Calculated properties

1. AlSe [P63/mmc, hexagonal]: r2SCAN+rVV10 magnetic moment per atom 0.0 μB per atom
2. GaSb: DFT-HSE06 average volume per atom 29 Å3/atom
3. Y8Rh5C12 [C2/m], (110) surface: DFT-r2SCAN electron work function 3.4 eV
4. GdAl4 [Imma, orthorhombic]: DFT-r2SCAN average vacancy-set energy 1.12 eV
5. Ag2CdSnSe3S [P1]: r2SCAN+rVV10 density ρ 5.64 g/cc, energy relative to competing phases 9 meV per atom, atomisation energy per atom 3.17 eV per atom
6. CsBaBi [Pnma, orthorhombic], (001) facet: r2SCAN+rVV10 surface energy per unit area 0.4 J m⁻²
7. YNb15B16 [Cmm2]: DFT-r2SCAN magnetic moment per atom 0.0 μB per atom
8. Sc5Si4 [Pnma, orthorhombic], (101) facet: DFT-PBEsol electron work function 3.7 eV
9. Fe6Sn23 [Fm-3m, cubic]: DFT-r2SCAN formation enthalpy 0.2 eV per atom
10. Cu4CdZnSn2S8 [C2, monoclinic]: DFT-HSE06 formation enthalpy -0.6 eV per atom
11. Hf6N5 [C2/m, monoclinic]: DFT-r2SCAN formation enthalpy -1.8 eV per atom
12. AgSc7Hf16N16 [Fmmm, orthorhombic]: DFT-PBEsol formation enthalpy -1.5 eV per atom
13. Sc4BiS2 [P63/mmc]: r2SCAN+rVV10 density ρ 5.09 g/cc, energy relative to competing phases 112 meV per atom, atomisation energy per atom 5.07 eV per atom, D(EF) 0.49 per eV per atom
14. Y3Al4 [Immm]: DFT-r2SCAN formation enthalpy -0.5 eV per atom
15. Ba2Mg5Pb3 [P-4m2, tetragonal]: DFT-r2SCAN magnetic moment per atom 0.0 μB per atom
16. CaPtCu [Imma, orthorhombic], (001) facet: DFT-PBEsol surface energy per unit area 1.2 J m⁻²
17. Sr2CaO3 [P-3m1, trigonal], (10-12) facet: r2SCAN+rVV10 ionization energy 3.9 eV
18. SrEuAs2 [P-62m, hexagonal]: r2SCAN+rVV10 (remark: the magnetic order is undecided) maximum on-site magnetic moment 6.73 μ_B, magnetic polarization J 0.00 T, absolute spin polarisation at the Fermi level 0.00 %, energy advantage of parallel spin alignment over the best alternative arrangement -1 meV per magnetic atom
19. Ga2SbSe [P4/mmm, tetragonal]: r2SCAN+rVV10 magnetic moment per atom 0.0 μB per atom
20. YAlGe [Cmcm, orthorhombic], (010) facet: DFT-r2SCAN electron work function 4.2 eV
21. In2TeO6 [P321, trigonal], neutral oxygen-site vacancy (VO): r2SCAN+rVV10 vacancy-induced change in total magnetic moment 0.00 μ_B
22. YNiSi2 [Cmcm], (131) surface: DFT-r2SCAN Ead (intact H2S, r2SCAN) -0.76 eV
23. TmMoO4 [P-1, triclinic]: TASK (remark: 4f levels left out) computed energy difference ΔEg between the smallest direct and fundamental band gaps in TASK 0.07 eV
24. B2AsP [I-42d, tetragonal], (116) facet: DFT-r2SCAN (remark: may be polar) surface energy per unit area 1.8 J m⁻²